Computed values

rhombohedral PbMgO<sub>3</sub> in R3c, under 5 GPa by r²SCAN → calculated minimum direct band gap 1.506 eV
monoclinic Al<sub>4</sub>Ni<sub>3</sub> in C2/m by PBE (remark: doubtful: it includes the strain energy of another functional's geometry) → enthalpy of formation -0.40 eV per atom
rhombohedral HgGeSb<sub>2</sub> in R3m by MACE-MPA-0 (machine-learned potential) → elastic stiffness c44 9.48 GPa
barium monoferrite (Fe<sub>2</sub>BaS<sub>4</sub>) in I4/m, +2.4% equibiaxial strain in (001), other strain components zero by r²SCAN → orientationally averaged effective hole mass (harmonic average) 2.243 m_0, largest on-site spin moment 3.274 μB, ⟨σ<sub>∥</sub>⟩ (tension positive) 1.657 GPa
cubic Mg<sub>2</sub>Pt in Fm-3m by PBE → bulk modulus 70 GPa
tetragonal TiZrCa<sub>2</sub>O<sub>6</sub> in I4/m, in the unit cell of Sr<sub>2</sub>ZrTiO<sub>6</sub> by HSE06 → calculated minimum direct band gap 4.214 eV
ilmenite-type MnSnO3 in R-3, -0.75% biaxial strain in the (0001) plane by r²SCAN → out-of-plane strain ε<sub>⊥</sub> for the (0001) orientation 0.777 %
orthorhombic Al<sub>2</sub>SiO<sub>5</sub> in Cmcm by PBEsol → enthalpy of formation -2.98 eV per atom [expt.: Al2SiO5 (sillimanite, Pnma): formation enthalpy -2584 kJ/mol, or -3.3477 eV/atom (298 K)]
rhombohedral Al<sub>7</sub>Au<sub>3</sub>Gd in R-3c by PBE+U → magnetization M 0.00 μB per atom
monoclinic Al<sub>8</sub>P<sub>7</sub>As in Cm, +2% equibiaxial strain in (010), other strain components zero by PBEsol → strain energy 9.580 meV per atom, ⟨σ<sub>∥</sub>⟩ (tension positive) 3.513 GPa
hexagonal TiO<sub>2</sub> in P6<sub>2</sub>22 by PBE → lattice constant a 5.756 Å, cell length c 6.324 Å, theoretical density 2.192 g/cm3, avg. NN distance r<sub>NN</sub> 1.822 Å, shortest O nearest-neighbour distance 1.822 Å, distance from O to its farthest first-shell neighbor 1.822 Å [expt.: TiO2 (rutile, P42/mnm): density 4.2 g/cm³ (specific gravity)]
rhombohedral Co<sub>8</sub>NbTaTi<sub>2</sub> in R3m, under 5 GPa by PBE → atomic volume 12.1 Å³/atom